{"formula": "NbWS3Se", "sg": "C2/m", "xc": "PBE+D3(BJ)", "shortest Se nearest-neighbour distance [Å]": 2.545, "longest Se bond length in the first coordination shell [Å]": 2.573}
{"formula": "Ga2S2Se", "sg": "P-3m1, #164", "case": "pressure: 2 GPa", "xc": "PBE+D3(BJ)", "remark": "doubtful", "shortest Se nearest-neighbour distance [Å]": 2.301, "longest Se bond length in the first coordination shell [Å]": 2.301}
{"formula": "Pb6S3SeTe2", "sg": "C2/m", "xc": "DFT (PBE)", "shortest Se nearest-neighbour distance [Å]": 3.129, "longest Se bond length in the first coordination shell [Å]": 3.133}
{"formula": "WMo3S6Se2", "sg": "Pm, #6", "xc": "r2SCAN+D3(BJ)", "shortest Se nearest-neighbour distance [Å]": 2.521, "longest Se bond length in the first coordination shell [Å]": 2.528}
{"formula": "In2Al2S3Se", "sg": "Pm, #6", "xc": "DFT (PBEsol)", "shortest Se nearest-neighbour distance [Å]": 2.631, "longest Se bond length in the first coordination shell [Å]": 2.678}
{"formula": "CdFeSe2", "sg": "Cm, #8", "xc": "DFT (PBEsol)", "shortest Se nearest-neighbour distance [Å]": 2.392, "longest Se bond length in the first coordination shell [Å]": 2.623}
{"formula": "Mo4S7Se", "sg": "Cm, #8", "xc": "r2SCAN+D3(BJ)", "shortest Se nearest-neighbour distance [Å]": 2.517, "longest Se bond length in the first coordination shell [Å]": 2.520}
{"formula": "molybdomenite (PbSeO3)", "xc": "rev-vdW-DF2", "shortest Se nearest-neighbour distance [Å]": 1.720, "longest Se bond length in the first coordination shell [Å]": 1.743}
{"formula": "ZrSe3", "sg": "P21/m, #11", "xc": "r2SCAN+D3(BJ)", "shortest Se nearest-neighbour distance [Å]": 2.346, "longest Se bond length in the first coordination shell [Å]": 2.883}
{"formula": "In8Te3Se3S2", "sg": "Pm, #6", "xc": "r2SCAN+D3(BJ)", "shortest Se nearest-neighbour distance [Å]": 2.663, "longest Se bond length in the first coordination shell [Å]": 2.686}
{"formula": "Ge4SSe3", "sg": "Pm, #6", "xc": "rev-vdW-DF2", "shortest Se nearest-neighbour distance [Å]": 2.576, "longest Se bond length in the first coordination shell [Å]": 2.603}
{"formula": "In3Ga3S2Se4", "sg": "Cm", "xc": "r2SCAN+D3(BJ)", "shortest Se nearest-neighbour distance [Å]": 2.431, "longest Se bond length in the first coordination shell [Å]": 2.633}
{"formula": "SnGe3Se3Te", "sg": "Pm", "xc": "rev-vdW-DF2", "shortest Se nearest-neighbour distance [Å]": 2.578, "longest Se bond length in the first coordination shell [Å]": 2.832}
{"formula": "Ge7Se6Te", "sg": "C2/m, #12", "xc": "r2SCAN meta-GGA", "shortest Se nearest-neighbour distance [Å]": 2.726}